Q: What does MACE-MPA-0 (machine-learned potential) give for Mn7S2Te5 (R3m, rhombohedral)?
A: The elastic constant C44 is 11.78 GPa, the Poisson's ratio (Voigt–Reuss–Hill average) is 0.321, the longitudinal wave velocity of the polycrystalline aggregate is 3.559 km s⁻¹, the transverse elastic wave velocity in the polycrystal is 1.827 km s⁻¹ and the θ_D from the mean sound velocity is 196.3 K.

Q: What does SevenNet-0 (machine-learned potential) give for HfZr5N6 (P-62m, hexagonal)?
A: The elastic constant C44 is 54.97 GPa, the Poisson's ratio (Voigt–Reuss–Hill average) is 0.347, the longitudinal wave velocity of the polycrystalline aggregate is 6.170 km s⁻¹, the transverse elastic wave velocity in the polycrystal is 2.988 km s⁻¹ and the θ_D from the mean sound velocity is 421.2 K.